Within HSE06, an Os(Ga) center in ZnGaInO4 (space group P2/m) (Ga and Zn ordered in rows, charge 0, spin 3/2, about Cs symmetry, nucleus: Ga with 5 O at 1.84 to 2.24 Å, 3.44 Å from the atom with the most spin, mean of 2 alike) (remark: the isotropic part lacks core polarization) is found to have an isotropic hf interaction constant a of ⁶⁹Ga of 51.8 MHz and a b(⁶⁹Ga) (axial hf term, A∥ = a + 2b) of 2.24 MHz.
An In atom (with a share of the trapped electrons; neighbours O at 2.15, 2.24, 2.24 and 2.34 Å; nearest metal In at 3.10 Å; 3.28 Å from the defect) at interstitial H (charge -1; as a hydroxyl; nearest metals In at 2.5 Å, In at 2.6 Å, In at 2.6 Å, In at 2.7 Å and In at 3.0 Å) in amorphous In2O3 was studied in r²SCAN (remark: a learned potential made the glass; it may ionize in a larger cell; metals trap two of the electrons, and in HSE06 such forms are almost never as stable as charge +1; includes a lasting rearrangement of the glass), where its sphere-projected s population difference for the same atom (defective minus defect-free) equals 0.16.
Within rev-vdW-DF2, the band of the free S-H stretch of hydrogen-bonded SH2 bonded to Zn (one mode per cell) at the reacting site after the step S-H* + HfCl4 → S-HfCl3* + HCl on zinc-blende ZnS(110), with one H2S for each top Zn, a third of them split into SH and H (1.2 nm² cell) (remark: not checked against measurements; the product may have lower forms) is found to have an infrared intensity per cell for polarization perpendicular to the surface of 0.2 km/mol.
the transition state of the gas-phase silylation TaH3Cp2 + SiH4 → TaH3(SiH3)Cp + CpH (reaction path with 2S+1 = 1) was studied in ωB97X-D3(BJ), where its d(H–C) of the forming bond equals 1.23 Å and its Mayer bond order of the forming H-C bond equals 0.63.
A Mn(B) center in cubic BAs (most stable geometry for each charge state) was studied in HSE06 (remark: not checked against measurements), where its acceptor ionization energy (0/−1) equals 0.48 eV, its d(ET − EV)/dp, 0/-1 level equals 6 meV/GPa and its pressure coefficient of the (0/-1) transition level relative to the conduction band, as depth below the CBM equals -13 meV/GPa.
Within binary-encounter-Bethe (BEB) theory on G0W0 levels//ωB97X-D3(BJ), gaseous WF2Cl4 (name: tetrachlorodifluorotungsten) (remark: not checked against measurements) is found to have a ⟨σ_ion v⟩ for Maxwellian electrons at kT_e = 2 eV of 2.6e-16 m³/s, a ⟨σ_ion v⟩ for Maxwellian electrons at kT_e = 3 eV of 2.7e-15 m³/s, a ⟨σ_ion v⟩ for Maxwellian electrons at kT_e = 5 eV of 2.2e-14 m³/s and a ⟨σ_ion v⟩ for Maxwellian electrons at kT_e = 10 eV of 1.3e-13 m³/s.
an atom of molybdenum replacing aluminum at the coincidence interface joining the (111) face of Al3Sc to the (0001) face of ruthenium (one solute per 0.87 nm² of interface, lattice-matched at 3:13 surface cells with a 16.1° twist, mismatch strain of 2.7% and 2.7% taken up by Ru) was studied in r²SCAN (remark: not checked against measurements; an idealized interface, with no sites tried inside the Ru), where its segregation energy at the most stable site, relative to a substitutional site in bulk Al3Sc (negative = favorable segregation) equals -0.18 eV.
The reaction O-H* + (O)2AlEt* → (O)3Al* + C2H6 (later ligand exchange; following O-H* + AlEt3 → O-AlEt2* + C2H6 and then O-H* + O-AlEt2* → (O)2AlEt* + C2H6; the grafted Al is bonded to two O and one OH of the surface) on hydroxylated α-Al2O3(0001) with 15.3 bridging OH/nm² (surface cell area 1.37 nm²) was studied in transition-state theory on r²SCAN+rVV10 (remark: this method missed its lab check on barriers), where its log10 k (k in s⁻¹) at 100 °C equals 0.1, its log10 k (k in s⁻¹) at 200 °C equals 2.8, its log10 k (k in s⁻¹) at 300 °C equals 4.5 and its log10 k (k in s⁻¹) at 400 °C equals 5.8.
The Al(Si)–Sn(Si) complex in quartz (SiO2) (space group P3221) (0 charge state, S = 1/2, symmetry close to C1) was studied in DD-PBE0 on HSE06 geometries (remark: HSE06, which gave the structure, may spread the hole too far), where its net spin magnetization summed over all Al sites equals -0.01 electrons, its net spin magnetization summed over all O sites equals 1.02 electrons, its net spin magnetization summed over all Si sites equals 0.00 electrons and its net spin magnetization summed over all Sn sites equals -0.01 electrons.
One Cl atom captured by the P monovacancy in MoP (space group P-6m2) (6 Mo and 2 P around the chlorine atom) was studied in r²SCAN (remark: not checked against measurements), where its ZPE-uncorrected E_bind(Cl_i–vacancy) with attraction taken as positive equals 6.57 eV and its E_bind(Cl_i–vacancy) incl. ZPE (attraction positive) equals 6.59 eV.
An ordered monolayer of the thiol C18H38S (R-SH → RS* + ½ H2, R = octadecyl) on adsorbate-free ZrN(100) was studied in rev-vdW-DF2 (remark: this kind of calculation missed its lab check), where its SAM packing density with the lowest energy per adsorbate (3.18 vs 3.82 vs 4.77) equals 3.82 molecules/nm².
the aqueous cleavage of the Si-N bond of Si(OH)3-NH2 (a cluster model of silicon nitride) by HF2⁻ (4 further explicit waters, etchant at 1 mol/L, associative path) was studied in DLPNO-CCSD(T)/CBS//B3LYP-D4 plus ωB97M-V/SMD solvation (remark: this method missed its lab check), where its ΔG(separated reactants → reactant complex) at 25 °C equals 7.9 kJ mol⁻¹, its Gibbs energy of activation Δ‡G for TS1 measured from the isolated reactants (formation of the Si-F bond, 25 °C) equals 31.8 kJ mol⁻¹, its free energy of the adduct intermediate relative to the isolated reactants at 25 °C equals -31.3 kJ mol⁻¹, its ΔG(isolated reactants → transition state 2) for cleavage of the Si–N bond at 25 °C equals -15.0 kJ mol⁻¹ and its free energy of the product complex with respect to the isolated reactants at 25 °C equals -32.2 kJ mol⁻¹.
Within RPBE, Al in fcc Ir: grain-boundary diffusion, Σ9 (221)[1-10] symmetric tilt (remark: the same calculation in r2SCAN missed its lab check) is found to have a total activation energy for diffusion along [1-10] of 2.08 eV, a total activation energy for diffusion along [11-4] of 2.77 eV, a change in diffusion activation energy from bulk to boundary (direction of lowest activation energy) of -1.77 eV and a segregation-corrected activation energy difference, Qgb + E_seg − Q_bulk (easiest direction) of -1.90 eV.
Within DD-PBE0 on HSE06 geometries, Ta on Hf's site next to interstitial H in HfO2 (space group Pca21) (charge -3, spin 1/2, about C1 symmetry, nucleus: Hf with 8 O at 2.03 to 2.61 Å, 3.65 Å from the atom with the most spin) (remark: hardly checked against measurements for such a metal; the electron may be partly the host's own; the isotropic part lacks core polarization) is found to have an A_iso(¹⁷⁷Hf) of 18.2 MHz and a ¹⁷⁷Hf dipolar HFC A_dip (A∥ = A_iso + 2A_dip) of 0.47 MHz.
Within HSE06 on r²SCAN geometries, a recoiling N atom in BN (space group F-43m) (bonded to 4 B, 184-atom cell at 0 K, kicked along [0.32 -0.48 1], 26° from pointing at a bonded neighbour, on a line that passes 0.6 Å from the N atom 4.4 Å ahead, one trajectory after a recoil of 56.3 eV) (remark: not checked against measurements) is found to have a stored defect energy after relaxation of 15.31 eV.
Within r²SCAN on r²SCAN+rVV10 geometries, a surface Zr atom (bonded to 6 O, and to F of the adsorbate; 1.4 Å below the adsorbate-free surface's top heavy atom; one of 2 alike) beside intact adsorbed SiF4 on bare, unpassivated (-111) surface of the monoclinic polymorph of ZrO2 (at a coverage of 0.75/nm²) (remark: at best metastable, as a reacted form is lower) is found to have an atoms-in-molecules (AIM) charge on Zr in the ground state of 2.66 e, an atoms-in-molecules (AIM) charge on Zr with the core vacancy present and its charge counted of 2.71 e and a range (max − min) of Zr 3d5/2 shifts over like atoms in the initial-state approximation of 0.15 eV.
Within rev-vdW-DF2, the reaction Hf(NH3)CpCl* → Hf(HCl)(NH2)(Cp)* on Hf/N-terminated HfN(100) (remark: this method missed its lab check; only an estimate, as no saddle converged; a reactant or product has no intact minimum) is found to have a transition-state energy relative to the adsorbed reactant of 1.89 eV.
diffusion of the pair of substitutional Sn and a vacancy on Si sites along the (211) twin boundary in C11b MoSi2 was studied in r²SCAN (remark: not checked against measurements; may be too low, as the bulk's cell is small), where its defect segregation energy with respect to bulk MoSi2 (negative = bound) equals -2.36 eV.
Within scalar-relativistic ωB97M-V, an isolated neutral Os–Tl atom pair (lowest state found, referenced to the free atoms) (remark: not checked against measurements; lacks spin-orbit coupling, which matters here) is found to have a pair potential V(r) at r = 1.2 Å of 145.9 eV, a pair potential V(r) at r = 1.3 Å of 95.57 eV, a pair potential V(r) at r = 1.4 Å of 62.86 eV, a pair potential V(r) at r = 1.5 Å of 41.40 eV, a pair potential V(r) at r = 1.6 Å of 27.19 eV and a pair potential V(r) at r = 1.8 Å of 11.05 eV.
The W(Hf)–V(O) complex in ZrHfO4 (space group Pc) (polar orthorhombic phase, Hf and Zr in alternate (001) planes, charge 0, spin 1, on the O site with 2 Hf and 2 Zr at a mean 2.19 Å, about C1 symmetry, nucleus: O with 1 W at 2.07 Å, 1 Hf at 2.12 Å and 1 Zr at 2.12 Å, 2.07 Å from the atom with the most spin) was studied in r²SCAN on HSE06 geometries, where its quadrupolar coupling constant χ of oxygen-17 equals 2.45 MHz and its integrated spin magnetization in the atom's Voronoi volume equals 0.074 electrons.
Within HSE06, S-for-anion substituted Pca21 ZrO2, 1.56% of the anion sites (unstressed Zr32O63S supercell, single-domain, long axis labelled 1, positive 3 along the polarization relative to the fluorite parent phase) (remark: not checked against measurements) is found to have a piezoelectric charge constant d33 of -2.1 pm/V, a piezoelectric charge constant d31 of -4.2 pm/V, a piezoelectric charge constant d32 of -2.7 pm/V, a piezoelectric charge constant d15 of -4.1 pm/V, a piezoelectric charge constant d24 of 7.7 pm/V and a clamped-film piezoelectric coefficient d33,f along c of -4.11 pm/V.
Within r²SCAN, Mg_Pd in a-Pd80Si20 (site average) (remark: not checked against measurements; a learned potential made the glass; some hops differ from the host atom's; only 2 sites gave a value; sites were chosen for an easy hop of the host's atom) is found to have a defect-pair binding energy with a neighbouring V_Pd (positive: attractive, negative: repulsive) of 0.10 eV.
Within LAK on r²SCAN geometries, an O atom (bonded to 1 Ga and 2 Zn; 3.82 Å from the defect) at an O vacancy holding one H (charge +1; as H on metal; the missing O was bonded to 1 In and 2 Ga; nearest metals Ga at 1.8 Å, In at 1.9 Å, Ga at 2.8 Å, Ga at 3.3 Å and Ga at 3.4 Å) in In-Ga-Zn oxide (amorphous, 2:3:1 metal atomic ratio) (remark: such values missed their lab check; a learned potential made the glass) is found to have a ¹⁷O NMR quadrupolar coupling parameter C_Q of 4.12 MHz.
The reaction Hf-O + HBr → Hf-Br + H-O of one molecule with one Hf-O bond in Hf2Si2O5N2 in the amorphous state (at one 2.01 Å bond chosen for its low-energy transition state, attacked Hf coordinated by 5 O and 1 N, leaving O by 1 Si and 2 Hf at 94° and 162° to that bond) was studied in PBE0-D3(BJ) on r²SCAN+rVV10 geometries (remark: a learned potential made the glass), where its calculated E_LUMO − E_HOMO at Γ for the starting cell without the molecule equals 5.32 eV.
P (space group Cmce) (orthorhombic black-phosphorus type, setting with a < c < b) was studied in r²SCAN+rVV10, where its lattice parameter a equals 3.300 Å, its b equals 10.681 Å and its lattice parameter c equals 4.464 Å.
Within LAK on r²SCAN geometries, an O atom (bonded to 2 In and 1 Ga; 3.05 Å from the defect) at an O vacancy (charge +2; the missing O was bonded to 2 In and 1 Ga; nearest metals Ga at 2.0 Å, In at 2.1 Å, In at 2.5 Å, In at 3.0 Å and In at 3.2 Å) in a-In-Ga-O (cation ratio In:Ga = 1:2) (remark: such values missed their lab check; a learned potential made the glass) is found to have a ¹⁷O NMR quadrupolar coupling parameter C_Q of 5.68 MHz.
the splitting of the silicon–nitrogen bond of Si(NH2)2-NH in the Si(NH2)2NH(SiH2NH)3 ring, a molecular model of silicon nitride, on reaction with HF2⁻ in water (extra explicit waters: 3, etchant: 1 M, mechanism: associative) was studied in ωB97M-V/C-PCM//B3LYP-D4 (remark: this method missed its lab check; probably overstates the barrier, as another protonated group would leave first; ωB97M-V's Si-N barriers are far below those from measured etch rates), where its activation free energy at 25 °C (largest rise from the reactants or any earlier minimum) equals 66.3 kJ mol⁻¹ and its log10 of the Eyring rate constant per bond (s⁻¹) at 25 °C and 1 M etchant equals 1.2.
a shorted capacitor of polar (Pca21) HfO2 (111) between Ru(0001) electrodes (6 cation planes thick, hcp Ru strained to fit the film, abrupt single-domain model, polarization counted from cubic fluorite, with 1/2 O added for each outermost cation at its top interface, polarized away from the top interface, planes counted from the interface that the polarization points away from) was studied in r²SCAN+rVV10 (remark: not checked against measurements), where its PDOS of cation plane 1 at the Fermi level equals 0.021 per eV per cation, its PDOS of cation plane 2 at the Fermi level equals 0.0011 per eV per cation, its PDOS of cation plane 3 at the Fermi level equals 8.2e-05 per eV per cation, its PDOS of cation plane 4 at the Fermi level equals 0.00026 per eV per cation, its PDOS of cation plane 5 at the Fermi level equals 0.0051 per eV per cation and its PDOS of cation plane 6 at the Fermi level equals 0.11 per eV per cation.
An O atom (neighbours Ga at 1.89 Å (which has 4 O), Zn at 2.07 Å (5 O), Zn at 2.09 Å (4 O), In at 2.20 Å (6 O)) in amorphous In-Ga-Zn oxide (In:Ga:Zn = 2:1:3) (defect-free, quenched sample 5, 1 eV broadening, energy scale calibrated to ZnO's measured peak) was studied in LAK with a full core hole on r²SCAN geometries (remark: such values missed their lab check; a learned potential made the glass), where its O K-edge absorption onset at a cross section of 0.25 Mb equals 532.31 eV, its centroid energy of the O K-edge absorption spectrum between 528 and 548 eV equals 538.58 eV, its energy of the 1st of 2 peaks in the oxygen K-edge X-ray absorption spectrum equals 534.2 eV and its energy position of oxygen K-edge XANES peak 2 of 2 equals 537.5 eV.
An In atom (bonded to 5 O; 3.78 Å from the defect) at an O vacancy holding two H (charge 0; as two H on metals; the missing O was bonded to 1 Ga and 2 Zn; nearest metals Ga at 1.9 Å, Zn at 1.9 Å, Zn at 2.1 Å, Zn at 3.1 Å and Ga at 3.3 Å) in In-Ga-Zn oxide (amorphous, 1:1:2 metal atomic ratio) was studied in HSE06 on r²SCAN geometries (remark: such values missed their lab check, which had only other elements; a learned potential made the glass), where its QCC C_Q for In-115 equals 200 MHz.
CH2C(CH2)N adsorbed on Ni/Si-terminated NiSi(010) (axes b < a < c) was studied in optB88-vdW//rev-vdW-DF2 (remark: the same calculation in rev-vdW-DF2 missed its lab check), where its reaction energy to form it from the gases CH4, NH3 and H2 equals 2.13 eV.
Within r²SCAN, the Cl_Mo-N_i pair in Mo (space group Im-3m) (108-atom host supercell) is found to have a Cl–N separation in the most stable configuration found of 2.41 Å.